GaIn3P4 [P3m1], +1% [1-100] uniaxial strain / GFN1-xTB (tight binding) / E(ε) − E(0): 0.618 meV atom⁻¹ / uniaxial stress σ (positive in tension): 0.776 GPa